Computed values

When the (11-20) facet of LaYCu2O4 (space group No. 164) (film 3.7 angstroms in thickness) is calculated with r²SCAN, the ionization potential (IP) is 4.47 eV. We ran LDA on Pt3AgCu4 (space group No. 25) (remark: doubtful: it includes the strain energy of another functional's geometry) and found that its ΔE_f is -0.04 eV atom⁻¹. We ran r2SCAN+D3(BJ) on a 2D form of MoSeTe (space group No. 58) (3-layer slab) and found that its calculated E_gap is 1.05 eV. When the (100) surface of LaNiCuSi2 (space group I-4m2) (8.2 Å film) is calculated with HSE06 (remark: doubtful: it includes the strain energy of another functional's geometry), the surface energy σ is 1.58 J m-2.